r2SCAN predicts that monoclinic Cr4Al (#12) has a density of states within about 0.4 eV of the Fermi energy of 0.609 states/eV per atom. AM05+U gives trigonal Ba3FeBi2O9 (#164) (under an applied pressure of 6 GPa) a density of states within about 0.4 eV of the Fermi energy of 0.078 states/eV per atom, a DOS spin polarization near EF of -40.26 % and a maximum site-projected spin moment of 4.144 Bohr magnetons. HSE12s gives AuCu2 (C2/m) a density of states within about 0.4 eV of the Fermi energy of 0.215 states/eV per atom. TPSS gives Ta2CO (P4/mmm) a density of states within about 0.4 eV of the Fermi energy of 0.472 states/eV per atom. SOGGA11 predicts that trigonal Re2SSe3 (#164) has a density of states within about 0.4 eV of the Fermi energy of 0.642 states/eV per atom. r2SCAN gives hexagonal TiPdGe (#189) a density of states within about 0.4 eV of the Fermi energy of 0.579 states/eV per atom. optB88-vdW+U gives cubic MgY3O (#221) a density of states within about 0.4 eV of the Fermi energy of 0.706 states/eV per atom. TPSS gives monoclinic TiVMoRuN2 (#5) a density of states within about 0.4 eV of the Fermi energy of 0.632 states/eV per atom. HSE06 gives tetragonal Hf8Rh2AgAu (#139) a density of states within about 0.4 eV of the Fermi energy of 0.446 states/eV per atom, a highest Γ-point phonon frequency of the simulation cell of 178.2 cm^-1 and a ΔE_mix vs. P4/mmm Hf4RhAu and P4/mmm Hf4RhAg of -1.673 meV per atom. r2SCAN gives hexagonal TaNb5N6 (#189) a density of states within about 0.4 eV of the Fermi energy of 0.190 states/eV per atom. PBEsol gives orthorhombic Pb2HgSnS4 (#25) a density of states within about 0.4 eV of the Fermi energy of 0.163 states/eV per atom. MS0 gives orthorhombic AgInSe2 (#31) a density of states within about 0.4 eV of the Fermi energy of 0.074 states/eV per atom. HSE06 gives monoclinic BaZnCu2 (#12) (remark: doubtful) a density of states within about 0.4 eV of the Fermi energy of 0.440 states/eV per atom. HISS gives Nb11Os (Immm) a density of states within about 0.4 eV of the Fermi energy of 0.859 states/eV per atom. HSE06 gives LaYInAl (Imm2) a density of states within about 0.4 eV of the Fermi energy of 0.373 states/eV per atom. LDA predicts that triclinic Cd2SnPbPSb3 (#1) has a density of states within about 0.4 eV of the Fermi energy of 0.153 states/eV per atom. PBEsol gives orthorhombic MnIr (#51) a density of states within about 0.4 eV of the Fermi energy of 0.782 states/eV per atom and a maximum site-projected spin moment of 1.612 Bohr magnetons. PBEsol predicts that rhombohedral Re4S4Te3Se (#160) ((0001) in-plane biaxial strain of +1%, no out-of-plane cell relaxation) has a density of states within about 0.4 eV of the Fermi energy of 0.133 states/eV per atom, an E_strained − E_unstrained of 2.585 meV per atom and an average in-plane stress (σxx + σyy)/2 (tensile > 0) of 1.972 GPa. LDA predicts that monoclinic Pt2TeSSe2 (#12) has a density of states within about 0.4 eV of the Fermi energy of 0.286 states/eV per atom. r2SCAN predicts that cubic Nb6PdRh (#200) has a density of states within about 0.4 eV of the Fermi energy of 0.934 states/eV per atom, a shear modulus (VRH average) of 83.32 GPa, a VRH Young's modulus of 220.2 GPa, a highest Γ-point phonon frequency of the simulation cell of 275.5 cm^-1, a ΔE_mix vs. Pm-3n Nb3Rh and Pm-3n Nb3Pd of -0.545 meV per atom and a Poisson's ratio νH in the Hill approximation of 0.321. PBEsol+SOC predicts that L10 PtPd has a density of states within about 0.4 eV of the Fermi energy of 1.182 states/eV per atom. HSE06 predicts that TaTiW8 (P-1) has a density of states within about 0.4 eV of the Fermi energy of 0.406 states/eV per atom, a highest Γ-point phonon frequency of the simulation cell of 320.2 cm^-1 and a ΔE_mix vs. C2/m TiW4 and C2/m TaW4 of 0.296 meV per atom. vdW-DF3-opt2 gives trigonal AlB2N2P (#156) a density of states within about 0.4 eV of the Fermi energy of 0.071 states/eV per atom. WC gives trigonal W2RhCuAl8 (#149) a density of states within about 0.4 eV of the Fermi energy of 0.510 states/eV per atom. LDA gives In4Ni4BiSb3 (P-43m) a density of states within about 0.4 eV of the Fermi energy of 0.440 states/eV per atom. HSE03 predicts that orthorhombic YZnPtGe2 (#22) has a density of states within about 0.4 eV of the Fermi energy of 0.179 states/eV per atom. AM05 predicts that rhombohedral MnRu2Al (#166) has a density of states within about 0.4 eV of the Fermi energy of 0.514 states/eV per atom and a maximum site-projected spin moment of 2.522 Bohr magnetons. mBEEF gives monoclinic TaNbPt2Pd8 (#12) (uniaxial strain ε = +1.5% along [100]) a density of states within about 0.4 eV of the Fermi energy of 0.632 states/eV per atom. HSE06 predicts that monoclinic In3AlPNSb2 (#6) has a density of states within about 0.4 eV of the Fermi energy of 0.084 states/eV per atom. SCAN gives tetragonal WPt4 (#87) a density of states within about 0.4 eV of the Fermi energy of 0.812 states/eV per atom. LDA predicts that tetragonal Sc2FeRu (#123) has a density of states within about 0.4 eV of the Fermi energy of 1.191 states/eV per atom, a DOS spin polarization near EF of -40.71 % and a maximum site-projected spin moment of 0.874 Bohr magnetons. SCAN gives SnGe3 (Cm) a density of states within about 0.4 eV of the Fermi energy of 0.049 states/eV per atom.